Computed values

* C10H10N4O6Zn [P21/c, monoclinic]: r²SCAN+rVV10 n(Zn 3d) per atom summed over filled states 10, occupied Zn 3d band center relative to the valence band maximum -4.03 eV, n(C 2p) per atom summed over filled states 2.6, occupied C 2p band center relative to the valence band maximum -5.41 eV, n(O 2p) per atom summed over filled states 4.8, occupied O 2p band center relative to the valence band maximum -3.40 eV
* Fr2RbCrF6 [Fm-3m]: r²SCAN+U n(Rb 4p) per atom summed over filled states 6.0, occupied Rb 4p band center relative to the valence band maximum -9.24 eV, n(Cr 3d) per atom summed over filled states 3.9, occupied Cr 3d band center relative to the valence band maximum -1.88 eV, n(F 2p) per atom summed over filled states 5.7, occupied F 2p band center relative to the valence band maximum -3.25 eV
* elpasolite FeNaRb2F6: r²SCAN+U n(Rb 4p) per atom summed over filled states 6.0, occupied Rb 4p band center relative to the valence band maximum -7.39 eV, n(Fe 3d) per atom summed over filled states 5.5, occupied Fe 3d band center relative to the valence band maximum -4.92 eV, n(F 2p) per atom summed over filled states 5.8, occupied F 2p band center relative to the valence band maximum -1.85 eV
* Cu2Fe3NbP6O24 [P1, triclinic]: r²SCAN+U n(Cu 3d) per atom summed over filled states 9.2, occupied Cu 3d band center relative to the valence band maximum -3.69 eV, n(Fe 3d) per atom summed over filled states 5.6, occupied Fe 3d band center relative to the valence band maximum -5.68 eV, n(Nb 4d) per atom summed over filled states 2.5, occupied Nb 4d band center relative to the valence band maximum -5.04 eV
* LaGaF [R-3m]: r2SCAN meta-GGA n(La 5d) per atom summed over filled states 1.6, occupied La 5d band center relative to the valence band maximum -2.81 eV, n(La 4f) per atom summed over filled states 0.2, occupied La 4f band center relative to the valence band maximum -2.20 eV, n(Ga 4s) per atom summed over filled states 1.0, occupied Ga 4s band center relative to the valence band maximum -6.27 eV
* Ga12AgY3 [P4/mmm, tetragonal]: r2SCAN meta-GGA n(Y 4d) per atom summed over filled states 2.4, centroid of the occupied Y 4d PDOS (EF = 0) -2.66 eV, n(Ag 4d) per atom summed over filled states 9.7, centroid of the occupied Ag 4d PDOS (EF = 0) -5.52 eV, n(Ga 4s) per atom summed over filled states 1.1, centroid of the occupied Ga 4s PDOS (EF = 0) -6.01 eV
* Ca2Ru5Ga9 [I4/mmm]: r2SCAN meta-GGA n(Ru 4d) per atom summed over filled states 7.5, centroid of the occupied Ru 4d PDOS (EF = 0) -2.16 eV, n(Ga 4s) per atom summed over filled states 1.1, centroid of the occupied Ga 4s PDOS (EF = 0) -6.91 eV, n(Ga 4p) per atom summed over filled states 2.2, centroid of the occupied Ga 4p PDOS (EF = 0) -3.53 eV
* UBaO4 [Pbcm, orthorhombic]: r2SCAN meta-GGA n(O 2p) per atom summed over filled states 4.7, occupied O 2p band center relative to the valence band maximum -1.97 eV
* RhRuSc6 [I4/mmm, tetragonal]: r2SCAN meta-GGA n(Sc 3d) per atom summed over filled states 1.8, centroid of the occupied Sc 3d PDOS (EF = 0) -1.41 eV, n(Ru 4d) per atom summed over filled states 7.6, centroid of the occupied Ru 4d PDOS (EF = 0) -2.23 eV, n(Rh 4d) per atom summed over filled states 8.4, centroid of the occupied Rh 4d PDOS (EF = 0) -3.00 eV
* PdScLa [P4/nmm, tetragonal]: r2SCAN meta-GGA n(La 5d) per atom summed over filled states 2.4, centroid of the occupied La 5d PDOS (EF = 0) -1.28 eV, n(La 4f) per atom summed over filled states 0.1, centroid of the occupied La 4f PDOS (EF = 0) -1.81 eV, n(Sc 3d) per atom summed over filled states 1.7, centroid of the occupied Sc 3d PDOS (EF = 0) -1.64 eV
* Ga2CuIr4Cr [P4/mmm, tetragonal]: r2SCAN meta-GGA n(Ga 4s) per atom summed over filled states 1.2, centroid of the occupied Ga 4s PDOS (EF = 0) -7.90 eV, n(Ga 4p) per atom summed over filled states 2.4, centroid of the occupied Ga 4p PDOS (EF = 0) -4.71 eV
* VZrO4 [P21/c, monoclinic]: r²SCAN+U n(Zr 4d) per atom summed over filled states 1.7, occupied Zr 4d band center relative to the valence band maximum -4.29 eV, n(V 3d) per atom summed over filled states 2.9, occupied V 3d band center relative to the valence band maximum -3.17 eV, n(O 2p) per atom summed over filled states 4.9, occupied O 2p band center relative to the valence band maximum -3.27 eV
* C9H4Cl3IO [P-1, triclinic]: r²SCAN+rVV10 n(C 2p) per atom summed over filled states 2.6, occupied C 2p band center relative to the valence band maximum -5.03 eV, n(H 1s) per atom summed over filled states 0.6, occupied H 1s band center relative to the valence band maximum -6.08 eV, n(O 2p) per atom summed over filled states 4.2, occupied O 2p band center relative to the valence band maximum -5.04 eV
* Tc2NiKO8 [C2/m, monoclinic]: r²SCAN+U n(K 3p) per atom summed over filled states 6.0, centroid of the occupied K 3p PDOS (EF = 0) -13.98 eV, n(Ni 3d) per atom summed over filled states 8.2, centroid of the occupied Ni 3d PDOS (EF = 0) -4.53 eV, n(Tc 4d) per atom summed over filled states 4.3, centroid of the occupied Tc 4d PDOS (EF = 0) -7.31 eV
* FeTa3Zr2 [P63/mmc, hexagonal]: r2SCAN meta-GGA n(Zr 4d) per atom summed over filled states 3.0, centroid of the occupied Zr 4d PDOS (EF = 0) -1.44 eV, n(Ta 5d) per atom summed over filled states 4.1, centroid of the occupied Ta 5d PDOS (EF = 0) -1.81 eV, n(Fe 3d) per atom summed over filled states 6.8, centroid of the occupied Fe 3d PDOS (EF = 0) -2.04 eV
* ThBeLaN3 [P21/m, monoclinic]: r2SCAN meta-GGA n(Th 5f) per atom summed over filled states 0.7, occupied Th 5f band center relative to the valence band maximum -1.40 eV, n(N 2p) per atom summed over filled states 4.0, occupied N 2p band center relative to the valence band maximum -1.88 eV
* CeLaO2Br2 [P4mm, tetragonal]: r²SCAN+rVV10 n(La 5d) per atom summed over filled states 1.2, occupied La 5d band center relative to the valence band maximum -5.06 eV, n(La 4f) per atom summed over filled states 0.2, occupied La 4f band center relative to the valence band maximum -4.14 eV, n(Ce 5d) per atom summed over filled states 1.2, occupied Ce 5d band center relative to the valence band maximum -5.03 eV
* Pt2La6AsSe3 [C2/m, monoclinic]: r²SCAN+rVV10 n(As 4s) per atom summed over filled states 1.5, centroid of the occupied As 4s PDOS (EF = 0) -10.45 eV, n(As 4p) per atom summed over filled states 3.8, centroid of the occupied As 4p PDOS (EF = 0) -2.43 eV, n(Se 4p) per atom summed over filled states 4.5, centroid of the occupied Se 4p PDOS (EF = 0) -3.96 eV
* Li3Ir2Ga3 [R3m]: r2SCAN meta-GGA n(Ir 5d) per atom summed over filled states 8.3, centroid of the occupied Ir 5d PDOS (EF = 0) -2.66 eV, n(Ga 4s) per atom summed over filled states 1.2, centroid of the occupied Ga 4s PDOS (EF = 0) -7.08 eV, n(Ga 4p) per atom summed over filled states 2.3, centroid of the occupied Ga 4p PDOS (EF = 0) -3.61 eV
* Ni4CaSbP2 [P4/mmm, tetragonal]: r2SCAN meta-GGA n(Ni 3d) per atom summed over filled states 9.0, centroid of the occupied Ni 3d PDOS (EF = 0) -2.13 eV, n(Sb 5s) per atom summed over filled states 1.6, centroid of the occupied Sb 5s PDOS (EF = 0) -10.56 eV, n(Sb 5p) per atom summed over filled states 3.7, centroid of the occupied Sb 5p PDOS (EF = 0) -4.35 eV
* Fe2Ba2Ge2N [C2/m, monoclinic]: r2SCAN meta-GGA n(Ba 5p) per atom summed over filled states 6.0, centroid of the occupied Ba 5p PDOS (EF = 0) -13.49 eV, n(Fe 3d) per atom summed over filled states 6.5, centroid of the occupied Fe 3d PDOS (EF = 0) -3.00 eV, n(Ge 4s) per atom summed over filled states 1.7, centroid of the occupied Ge 4s PDOS (EF = 0) -8.43 eV
* Cu2ScY2 [P4/mbm, tetragonal]: r2SCAN meta-GGA n(Y 4d) per atom summed over filled states 2.3, centroid of the occupied Y 4d PDOS (EF = 0) -1.70 eV, n(Sc 3d) per atom summed over filled states 1.7, centroid of the occupied Sc 3d PDOS (EF = 0) -1.02 eV, n(Cu 3d) per atom summed over filled states 9.7, centroid of the occupied Cu 3d PDOS (EF = 0) -3.32 eV
* RhIn2Na3O6 [C2/m, monoclinic]: r2SCAN meta-GGA n(O 2p) per atom summed over filled states 5.0, occupied O 2p band center relative to the valence band maximum -3.26 eV
* AlZn2LaGe [P4/nmm, tetragonal]: r2SCAN meta-GGA n(Al 3p) per atom summed over filled states 2.6, centroid of the occupied Al 3p PDOS (EF = 0) -3.34 eV, n(Ge 4s) per atom summed over filled states 1.5, centroid of the occupied Ge 4s PDOS (EF = 0) -9.31 eV, n(Ge 4p) per atom summed over filled states 3.6, centroid of the occupied Ge 4p PDOS (EF = 0) -3.31 eV
* YZrMo4 [F-43m]: r2SCAN meta-GGA n(Y 4d) per atom summed over filled states 2.1, centroid of the occupied Y 4d PDOS (EF = 0) -1.55 eV, n(Zr 4d) per atom summed over filled states 2.9, centroid of the occupied Zr 4d PDOS (EF = 0) -1.38 eV, n(Mo 4d) per atom summed over filled states 5.2, centroid of the occupied Mo 4d PDOS (EF = 0) -1.94 eV
* Ac2CeTl3Te6 [C2/m, monoclinic]: r²SCAN+rVV10 n(Tl 6s) per atom summed over filled states 1.9, occupied Tl 6s band center relative to the valence band maximum -4.84 eV, n(Tl 6p) per atom summed over filled states 1.0, n(Ce 5d) per atom summed over filled states 1.8, n(Ce 4f) per atom summed over filled states 1.2, occupied Ce 4f band center relative to the valence band maximum -0.13 eV
* CuFr2H3 [C2/c, monoclinic]: r2SCAN meta-GGA n(Cu 3d) per atom summed over filled states 9.8, occupied Cu 3d band center relative to the valence band maximum -1.33 eV, n(H 1s) per atom summed over filled states 1.5, occupied H 1s band center relative to the valence band maximum -2.50 eV
* ZnCuPtMg3Y3 [P-6, hexagonal]: r2SCAN meta-GGA n(Y 4d) per atom summed over filled states 2.4, centroid of the occupied Y 4d PDOS (EF = 0) -1.82 eV, n(Pt 5d) per atom summed over filled states 9.1, centroid of the occupied Pt 5d PDOS (EF = 0) -3.61 eV, n(Cu 3d) per atom summed over filled states 9.8, centroid of the occupied Cu 3d PDOS (EF = 0) -3.12 eV
* Na2SiO2(OH)2·5H2O [P21, monoclinic]: r²SCAN+rVV10 n(H 1s) per atom summed over filled states 0.4, occupied H 1s band center relative to the valence band maximum -6.23 eV, n(Si 3p) per atom summed over filled states 0.9, occupied Si 3p band center relative to the valence band maximum -3.84 eV, n(O 2p) per atom summed over filled states 5.1, occupied O 2p band center relative to the valence band maximum -2.75 eV
* Ag2Ba4N [I4/mmm, tetragonal]: r2SCAN meta-GGA n(Ba 5p) per atom summed over filled states 6.0, centroid of the occupied Ba 5p PDOS (EF = 0) -14.13 eV, n(Ag 4d) per atom summed over filled states 9.9, centroid of the occupied Ag 4d PDOS (EF = 0) -4.81 eV, n(N 2p) per atom summed over filled states 4.8, centroid of the occupied N 2p PDOS (EF = 0) -1.60 eV
* Y4GaI5 [C2/m]: r²SCAN+rVV10 n(I 5p) per atom summed over filled states 5.3, centroid of the occupied I 5p PDOS (EF = 0) -4.92 eV
* Al6Ga2Ni [Immm, orthorhombic]: r2SCAN meta-GGA n(Al 3p) per atom summed over filled states 2.0, centroid of the occupied Al 3p PDOS (EF = 0) -4.24 eV